Simulation summary

With r2SCAN+rVV10, we obtain for the reaction P-O + CH3OH → P-OCH3 + H-O of one molecule with one P-O bond in borophosphosilicate glass with three B and two P to 14 Si (modelled as Si28B6P4O75) (at one 1.57 Å bond picked as typical, with the attacked P bonded to 4 O, and the leaving O to 1 P and 1 Si at an angle of 163° to the bond, with the molecule beside it, before it reacts) (remark: the glass is a bond-switching model) a P–O distance (attacked atom to leaving atom) of 1.56 Å, a P···O separation of the attacked centre and the guest molecule's O of 3.23 Å, an interatomic distance between the reacting molecule's O and the migrating H of 0.98 Å and an internuclear distance r from the migrating H to the leaving-group O of 3.01 Å.